[r²SCAN ΔSCF] In-Zn-O in the amorphous phase (In:Zn at. ratio 1:3), Zn atom (neighbours O at 1.84, 1.84 and 1.89 Å; nearest metal Zn at 2.90 Å; 2.14 Å from the defect) at an O vacancy (charge +2; the missing O was bonded to 2 In and 2 Zn; nearest metals Zn at 2.1 Å, Zn at 2.5 Å, In at 2.5 Å, Zn at 2.9 Å and In at 2.9 Å) (remark: not checked against measurements; a learned potential made the glass; includes a lasting rearrangement of the glass; without the cell's charged background, about 0.2 eV higher per unit of positive charge): core-level Zn 2p binding-energy shift (relative to its element's mean in the defect-free film) = 0.67 eV
[r²SCAN ΔSCF] amorphous InGaZnO_x (In/Ga/Zn molar ratio 1/3/6), Zn atom (neighbours O at 2.01, 2.01 and 2.02 Å; H at 1.75 Å; nearest metal Ga at 2.86 Å; 1.75 Å from the defect) at an O vacancy holding two H (charge 0; as two H on metals; the missing O was bonded to 1 Ga and 3 Zn; nearest metals Ga at 1.6 Å, Zn at 2.1 Å, Zn at 2.2 Å, Zn at 2.7 Å and Zn at 3.4 Å) (remark: not checked against measurements; a learned potential made the glass): core-level Zn 2p binding-energy shift (relative to its element's mean in the defect-free film) = 0.58 eV
[r²SCAN ΔSCF on HSE06 geometries] non-crystalline Al2O3 layer over a non-crystalline InGa3Zn2O8 underlayer, Zn atom (bonded to 3 O at 1.98 to 2.23 Å and 1 Ga at 2.56 Å; 1.5 Å from the defect's centre; 6.5 Å into the amorphous InGa3Zn2O8 from the interface) at an O vacancy (charge 0; 6.5 Å into the amorphous InGa3Zn2O8 from the interface) in a stack (remark: atoms' shifts narrowly missed their lab check; one small model of the interface): core-level Zn 2p binding-energy shift (relative to the same atom without the defect) = -0.22 eV
[LAK ΔSCF on r²SCAN geometries] In-Zn-O in the amorphous phase (In:Zn at. ratio 1:5), Zn atom (with a share of the trapped electrons; neighbours O at 1.91, 1.96 and 2.37 Å; nearest metal Zn at 2.43 Å; 1.7 Å from the defect) at an O vacancy (charge 0; the missing O was bonded to 4 Zn; nearest metals Zn at 1.6 Å, Zn at 1.7 Å, Zn at 1.8 Å, Zn at 2.5 Å and In at 3.0 Å) (remark: not checked against measurements; a learned potential made the glass; it may ionize in a larger cell): core-level Zn 2p binding-energy shift (relative to its element's mean in the defect-free film) = 0.08 eV
[HSE06 ΔSCF on r²SCAN geometries] In-Zn-O in the amorphous phase (In:Zn at. ratio 1:2), Zn atom (with a share of the trapped electrons; neighbours O at 1.97, 1.97 and 2.22 Å; nearest metal Zn at 2.36 Å; 2.2 Å from the defect) at interstitial H (charge -1; as a hydroxyl; nearest metals Zn at 2.2 Å, Zn at 2.5 Å, Zn at 2.6 Å, In at 2.8 Å and In at 2.9 Å) (remark: not checked against measurements; a learned potential made the glass; it may ionize in a larger cell; metals trap two of the electrons, and in HSE06 such forms are almost never as stable as charge +1; without the cell's charged background, about 0.2 eV higher per unit of positive charge): core-level Zn 2p binding-energy shift (relative to its element's mean in the defect-free film) = -0.69 eV
[LAK ΔSCF on r²SCAN geometries] Ga-Zn-O in the amorphous phase (Ga:Zn at. ratio 1:5), Zn atom (neighbours O at 1.86, 1.98, 2.05 and 2.12 Å; nearest metal Ga at 2.50 Å; 2.67 Å from the defect) at an O vacancy (charge +2; the missing O was bonded to 1 Ga and 2 Zn; nearest metals Zn at 2.0 Å, Zn at 2.7 Å, Ga at 2.7 Å, Zn at 2.8 Å and Zn at 3.0 Å) (remark: not checked against measurements; a learned potential made the glass; includes a lasting rearrangement of the glass; without the cell's charged background, about 0.2 eV higher per unit of positive charge): core-level Zn 2p binding-energy shift (relative to its element's mean in the defect-free film) = 0.54 eV
[LAK ΔSCF on r²SCAN geometries] amorphous InGaZnO_x (In/Ga/Zn molar ratio 2/1/2), Zn atom (neighbours O at 1.90, 1.94 and 2.06 Å; H at 1.60 Å; nearest metal Ga at 2.93 Å; 1.6 Å from the defect) at interstitial H (charge -1; as H on metal; nearest metals Zn at 1.6 Å, Ga at 1.8 Å, In at 2.8 Å, In at 3.1 Å and In at 3.3 Å) (remark: not checked against measurements; a learned potential made the glass; usually not the lowest form at this charge; without the cell's charged background, about 0.2 eV higher per unit of positive charge): core-level Zn 2p binding-energy shift (relative to its element's mean in the defect-free film) = -0.22 eV
[LAK ΔSCF on r²SCAN geometries] amorphous In-Ga-Zn oxide (In:Ga:Zn = 3:1:2), Zn atom (neighbours O at 1.88, 1.93, 1.99 and 2.11 Å; nearest metal Ga at 3.14 Å; 2.43 Å from the defect) at interstitial H (charge +1; as a hydroxyl; nearest metals Zn at 2.4 Å, In at 2.5 Å, Zn at 2.7 Å, In at 2.8 Å and Ga at 2.8 Å) (remark: not checked against measurements; a learned potential made the glass; without the cell's charged background, about 0.2 eV higher per unit of positive charge): core-level Zn 2p binding-energy shift (relative to its element's mean in the defect-free film) = 0.45 eV
[r²SCAN ΔSCF] amorphous Ga-Zn oxide (Ga:Zn = 1:2), Zn atom (with a share of the trapped electrons; neighbours O at 1.96 and 2.01 Å; nearest metal Zn at 2.45 Å; 1.54 Å from the defect) at an O vacancy with one H 3.9 Å away (charge -1; as H on metal; the missing O was bonded to 1 Ga and 3 Zn; the metals nearest to the vacant site are Zn at 1.5 Å, Zn at 1.6 Å, Zn at 1.8 Å, Zn at 2.0 Å and Zn at 3.3 Å) (remark: not checked against measurements; a learned potential made the glass; metals trap two of the electrons, and in HSE06 such forms are almost never as stable as charge +1; without the cell's charged background, about 0.2 eV higher per unit of positive charge): core-level Zn 2p binding-energy shift (relative to its element's mean in the defect-free film) = 0.53 eV
[r²SCAN ΔSCF] amorphous InGaZnO_x (In/Ga/Zn molar ratio 1/2/1), Zn atom (neighbours O at 1.97, 1.99 and 2.08 Å; H at 1.60 Å; nearest metal Zn at 2.88 Å; 1.6 Å from the defect) at an O vacancy holding one H (charge -1; as H on metal; the missing O was bonded to 1 In and 2 Zn; nearest metals Zn at 1.7 Å, Zn at 1.9 Å, In at 2.3 Å, Ga at 3.3 Å and Ga at 3.7 Å) (remark: not checked against measurements; a learned potential made the glass; metals trap two of the electrons, and in HSE06 such forms are almost never as stable as charge +1; without the cell's charged background, about 0.2 eV higher per unit of positive charge): core-level Zn 2p binding-energy shift (relative to its element's mean in the defect-free film) = 0.38 eV
[LAK ΔSCF on r²SCAN geometries] amorphous In-Ga-Zn oxide (In:Ga:Zn = 1:4:1), Zn atom (with a share of the trapped electrons; neighbours O at 1.95, 1.98 and 2.02 Å; nearest metal In at 2.63 Å; 2.2 Å from the defect) at an O vacancy holding one H (charge -1; as H on metal; the missing O was bonded to 1 In, 1 Ga and 1 Zn; nearest metals Ga at 1.7 Å, In at 2.0 Å, Zn at 2.2 Å, Ga at 3.2 Å and Ga at 3.7 Å) (remark: not checked against measurements; a learned potential made the glass; metals trap two of the electrons, and in HSE06 such forms are almost never as stable as charge +1; without the cell's charged background, about 0.2 eV higher per unit of positive charge): core-level Zn 2p binding-energy shift (relative to its element's mean in the defect-free film) = -0.05 eV
[LAK ΔSCF on r²SCAN geometries] Ga-Zn-O in the amorphous phase (Ga:Zn at. ratio 1:1), Zn atom (neighbours O at 1.95, 1.98, 2.06, 2.10 and 2.44 Å; nearest metal Zn at 2.98 Å; 3.72 Å from the defect) at interstitial H (charge +1; as a hydroxyl; nearest metals Ga at 2.4 Å, Ga at 2.5 Å, Ga at 2.6 Å, Zn at 2.9 Å and Zn at 3.1 Å) (remark: not checked against measurements; a learned potential made the glass; includes a lasting rearrangement of the glass; without the cell's charged background, about 0.2 eV higher per unit of positive charge): core-level Zn 2p binding-energy shift (relative to its element's mean in the defect-free film) = -0.02 eV
[HSE06 ΔSCF on r²SCAN geometries] amorphous InGaZnO_x (In/Ga/Zn molar ratio 5/1/6), Zn atom (with a share of the trapped electrons; neighbours O at 1.93, 2.08 and 2.13 Å; nearest metal Zn at 2.46 Å; 1.64 Å from the defect) at an O vacancy with one H 2.7 Å away (charge -1; as H on metal; the missing O was bonded to 1 In and 3 Zn; the metals nearest to the vacant site are Zn at 1.6 Å, Zn at 1.8 Å, In at 2.0 Å, Zn at 2.2 Å and Zn at 3.1 Å) (remark: not checked against measurements; a learned potential made the glass; it may ionize in a larger cell; metals trap two of the electrons, and in HSE06 such forms are almost never as stable as charge +1; without the cell's charged background, about 0.2 eV higher per unit of positive charge): core-level Zn 2p binding-energy shift (relative to its element's mean in the defect-free film) = -0.34 eV
[HSE06 ΔSCF on r²SCAN geometries] amorphous In-Zn oxide (In:Zn = 2:1), Zn atom (neighbours O at 1.87, 1.98, 2.08 and 2.11 Å; nearest metal Zn at 2.71 Å), defect-free, quenched sample 6 (remark: not checked against measurements; a learned potential made the glass): core-level Zn 2p binding-energy shift (relative to its element's mean in the defect-free film) = 0.23 eV
[HSE06 ΔSCF on r²SCAN geometries] amorphous InGaZnO_x (In/Ga/Zn molar ratio 2/1/3), Zn atom (neighbours O at 1.93, 1.93, 1.95 and 2.07 Å; nearest metal Zn at 2.71 Å; 2.78 Å from the defect) at interstitial H (charge +1; as a hydroxyl; nearest metals In at 2.7 Å, In at 2.8 Å, Zn at 2.8 Å, Zn at 2.8 Å and Ga at 3.1 Å) (remark: not checked against measurements; a learned potential made the glass; includes a lasting rearrangement of the glass; without the cell's charged background, about 0.2 eV higher per unit of positive charge): core-level Zn 2p binding-energy shift (relative to its element's mean in the defect-free film) = 0.06 eV
[HSE06 ΔSCF on r²SCAN geometries] amorphous InGaZnO_x (In/Ga/Zn molar ratio 1/1/2), Zn atom (neighbours O at 1.92, 1.95, 2.02 and 2.17 Å; nearest metal Ga at 2.75 Å; 2.46 Å from the defect) at interstitial H (charge +1; as a hydroxyl; nearest metals Zn at 2.5 Å, Zn at 2.5 Å, In at 2.7 Å, In at 2.7 Å and In at 2.7 Å) (remark: not checked against measurements; a learned potential made the glass; includes a lasting rearrangement of the glass; without the cell's charged background, about 0.2 eV higher per unit of positive charge): core-level Zn 2p binding-energy shift (relative to its element's mean in the defect-free film) = 0.01 eV
[r²SCAN ΔSCF] Ga-Zn-O in the amorphous phase (Ga:Zn at. ratio 2:1), metal with a share of the trapped electrons at an O vacancy (charge 0) (remark: not checked against measurements; a learned potential made the glass; some sites include a lasting rearrangement of the glass): core-level Zn 2p binding-energy shift (relative to its element's mean in the defect-free film, mean over 9 sites where that is Zn) = 0.32 eV, core-level Zn 2p binding-energy shift (relative to its element's mean in the defect-free film, lowest of 9 sites where that is Zn) = 0.03 eV, core-level Zn 2p binding-energy shift (relative to its element's mean in the defect-free film, highest of 9 sites where that is Zn) = 0.76 eV, scatter (1σ) of the core-level Zn 2p binding-energy shift (over 9 sites where that is Zn) = 0.26 eV
[r²SCAN ΔSCF] amorphous InGaZnO_x (In/Ga/Zn molar ratio 1/3/2), Zn atom (neighbours O at 1.94, 1.94, 1.99 and 2.15 Å; nearest metal Ga at 2.98 Å), defect-free, quenched sample 8 (remark: not checked against measurements; a learned potential made the glass): core-level Zn 2p binding-energy shift (relative to its element's mean in the defect-free film) = 0.10 eV
[LAK ΔSCF on r²SCAN geometries] amorphous In-Zn oxide (In:Zn = 5:1), Zn atom (neighbours O at 1.97, 2.02, 2.04 and 2.11 Å; nearest metal In at 3.12 Å), defect-free, quenched sample 5 (remark: not checked against measurements; a learned potential made the glass): core-level Zn 2p binding-energy shift (relative to its element's mean in the defect-free film) = 0.50 eV
[r²SCAN ΔSCF] ZnSe (zinc monoselenide), V_Zn-V_Se pair, charge 0, atom: Zn with 3 Se at 2.37 to 2.39 Å, 3.0 Å from the defect (remark: such values missed their lab check, which had only other elements): core-level Zn 2p binding-energy shift (relative to the perfect crystal) = 0.66 eV, initial-state part of the Zn 2p shift (relative to the perfect crystal) = 0.60 eV, final-state (screening) part of the Zn 2p shift (relative to the perfect crystal) = 0.06 eV
[LAK ΔSCF on r²SCAN geometries] amorphous In-Zn oxide (In:Zn = 1:1), Zn atom (with a share of the trapped electrons; neighbours O at 1.97, 1.97 and 2.03 Å; nearest metal Zn at 2.77 Å; 1.75 Å from the defect) at an O vacancy with one H 2.3 Å away (charge -1; as H on metal; the missing O was bonded to 1 In and 3 Zn; the metals nearest to the vacant site are In at 1.5 Å, Zn at 1.7 Å, Zn at 1.9 Å, Zn at 2.4 Å and Zn at 3.4 Å) (remark: not checked against measurements; a learned potential made the glass; it may ionize in a larger cell; metals trap two of the electrons, and in HSE06 such forms are almost never as stable as charge +1; without the cell's charged background, about 0.2 eV higher per unit of positive charge): core-level Zn 2p binding-energy shift (relative to its element's mean in the defect-free film) = -0.16 eV
[HSE06 ΔSCF on r²SCAN geometries] GaAs (gallium monoarsenide), Zn_Ga-Ga_As pair, charge -1, atom: Zn with 3 As at 2.39 Å and 1 Ga at 3.07 Å, part of the defect (remark: such values missed their lab check, which had only other elements; one k-point can split like atoms by about 0.3 eV): core-level Zn 2p binding-energy shift (relative to Zn on Ga's site at charge -1) = 0.65 eV
[r²SCAN ΔSCF] amorphous Ga-Zn oxide (Ga:Zn = 5:1), Zn atom (neighbours O at 1.92, 1.92 and 1.96 Å; H at 1.62 Å; nearest metal Ga at 2.85 Å; 1.62 Å from the defect) at interstitial H (charge -1; as H on metal; nearest metals Zn at 1.6 Å, Ga at 1.8 Å, Ga at 2.7 Å, Ga at 2.8 Å and Ga at 2.8 Å) (remark: not checked against measurements; a learned potential made the glass; usually not the lowest form at this charge; without the cell's charged background, about 0.2 eV higher per unit of positive charge): core-level Zn 2p binding-energy shift (relative to its element's mean in the defect-free film) = 0.13 eV
[HSE06 ΔSCF on r²SCAN geometries] a-InGaZnO4, nearest metal to an H on metal at an O vacancy holding one H (charge -1; with two electrons trapped on metals) (remark: not checked against measurements; a learned potential made the glass; without the cell's charged background, about 0.2 eV higher per unit of positive charge; some sites may ionize in a larger cell; some sites include a lasting rearrangement of the glass; most sites are probably less stable than at charge +1): core-level Zn 2p binding-energy shift (relative to its element's mean in the defect-free film, mean over 24 sites where that is Zn) = 0.01 eV, core-level Zn 2p binding-energy shift (relative to its element's mean in the defect-free film, lowest of 24 sites where that is Zn) = -0.55 eV, core-level Zn 2p binding-energy shift (relative to its element's mean in the defect-free film, highest of 24 sites where that is Zn) = 0.53 eV, core-level Zn 2p binding-energy shift (relative to its element's mean in the defect-free film, mean over the 16 sites where it's bonded to 3 O and 1 H) = 0.09 eV, core-level Zn 2p binding-energy shift (relative to its element's mean in the defect-free film, mean over the 7 sites where it's bonded to 4 O and 1 H) = -0.15 eV